Simulation summary

| compound | space group | system | functional | remark | surface energy [J/m2] |
|---|---|---|---|---|---|
| (105)-oriented CsPt₂Sb₂ surface | #139 | - | r²SCAN+rVV10 | perhaps lowered by a distortion | 0.47 |
| (0001)-oriented Cu₂Al₃Ge surface | #160 | - | r2SCAN | - | 1.02 |
| HgF2 | P-3m1 | (10-13) surface | rev-vdW-DF2 | perhaps lowered by a distortion | 0.13 |
| demicheleite-(Cl) (BiSCl) | #62 | (201) surface plane | r²SCAN+rVV10 | - | 0.34 |
| (112̄1)-oriented LaIrSn surface | #189 | - | PBE | - | 0.95 |
| (110)-oriented Ca₆GaBiO₂ surface | #225 | - | r2SCAN | - | 0.78 |
| SrAl2H2 | P-3m1 | (01-11) surface | r²SCAN+rVV10 | - | 0.98 |
| (101̄0)-oriented PaO₂F surface | #164 | - | PBE | - | 0.53 |
| HfZr2 | P6/mmm | (20-21) surface | r2SCAN | - | 1.95 |
| (011)-oriented Lu₂YON₂ surface | #71 | - | PBE | - | 1.38 |
| (103)-oriented La₂SbO₂ surface | #139 | - | r²SCAN+rVV10 | - | 0.81 |
| (210)-oriented SrRhGa surface | #198 | - | r²SCAN+rVV10 | - | 1.03 |